With GGA-PBEsol, we obtain for the (001) face of diindium trioxide (In2O3) in C2/c, no. 15 (5.3 Å film) an ionization potential of 6.75 eV. In the lab, In2O3 (Ia-3) shows an ionisation energy of 8.15 eV.

With r²SCAN, we obtain for the (11-20) face of In4NP3 in R3m, no. 160 (10.2 Å film) an ionization potential of 5.36 eV.

With GGA-PBEsol, we obtain for the (110) face of chalcopyrite cadmium germanium diarsenide (16.8 Å film) an ionization potential of 4.94 eV.

With GGA-PBE, we obtain for the (100) face of ordered ZnS0.4Se0.6 in I-4m2, no. 119 (6.0 Å film) an ionization potential of 5.74 eV.

Calculations on the (110) face of ordered Ge0.5Si0.5O2 in C2221, no. 20 (10.0 Å film) with WC yield an ionization potential of 8.07 eV.

Calculations on a sheet of 1T-SnSe2 in P-3m1 (2 layers) with PBE+D3 yield an ionization potential of 5.98 eV.

With GGA-PBEsol, we obtain for the (11-20) face of ordered Cd0.5Zn0.5Te in R3m, no. 160 (6.6 Å film) an ionization potential of 5.24 eV.

Calculations on an isolated sheet of AlIn2Se3 with GGA-PBE yield an ionization potential of 5.93 eV.

Calculations on an isolated sheet of SSeW in P3m1, no. 156 (2 layers) with GGA-PBE (remark: doubtful) yield an ionization potential of 5.69 eV.

Calculations on the (010) face of In2N5Sc2Y in Immm, no. 71 (4.7 Å film) with GGA-PBEsol yield an ionization potential of 4.00 eV.

With PBE+D4, we obtain for an isolated sheet of ordered InTe0.5Se0.5 in R3m, no. 160 (1 layer) (remark: doubtful) an ionization potential of 5.29 eV.

Calculations on a sheet of PbBr2 in R-3m (1 layer) with rev-vdW-DF2 yield an ionization potential of 7.20 eV.

Calculations on an isolated sheet of aluminium monotelluride (AlTe) with GGA-PBEsol yield an ionization potential of 4.84 eV.

With HSE03, we obtain for the (100) face of O6SnSr2Zr in P4/mbm, no. 127 (5.8 Å film) an ionization potential of 6.30 eV.

With WC, we obtain for the (100) surface of BaFe2PAs in I4mm (3.8 Å film) (remark: doubtful) an ionization potential of 4.18 eV.

With GGA-PBEsol, we obtain for the (100) face of orthorhombic magnesium germanium nitride (13.7 Å film) an ionization potential of 4.90 eV.